- clean (2×2)-reconstructed GaN(0001) with gallium adatoms, reaction H2(g) → H* + H* (dissociative adsorption; H goes to the Ga adatom and H to the Ga rest atom) at an adatom and the nearest rest atom (bare Ga and bare Ga), 1.05 nm² surface cell: RPBE//r2SCAN+rVV10 (remark: not checked against measurements) adsorption energy before reaction (negative if bound) 0.10 eV, product energy referenced to the separated reactants -0.80 eV
- 2×1-reconstructed Ge(001), otherwise H-terminated, reaction SiH3Cl(g) → SiH2Cl* + H* (dissociative adsorption) at the two atoms of one dimer (bare Ge and bare Ge), 2.56 nm² surface cell: HSE06-D3(BJ)//r2SCAN+rVV10 with a ωB97M-V cluster correction (remark: not checked against measurements) adsorption energy before reaction (negative if bound) -0.52 eV, product energy referenced to the separated reactants -1.84 eV